{"formula": "Y3Au3Ag3Al2Ga", "sg": "Imm2", "xc": "r2SCAN", "mean bond length at the Ga site for 8-fold coordination [Å]": 3.058}
{"formula": "Pd6In3Hf2Ga", "sg": "Cmmm", "xc": "r2SCAN", "mean bond length at the Ga site for 8-fold coordination [Å]": 2.770}
{"formula": "Hf3Rh6ZnGa2", "sg": "Immm", "xc": "r2SCAN", "mean bond length at the Ga site for 8-fold coordination [Å]": 2.700}
{"formula": "Li3Sc3Ag3Al2Ga", "sg": "Imm2", "xc": "r2SCAN", "mean bond length at the Ga site for 8-fold coordination [Å]": 2.791}
{"formula": "Ta3Fe3Ni3AlGa2", "sg": "Imm2", "xc": "r2SCAN", "mean bond length at the Ga site for 8-fold coordination [Å]": 2.580}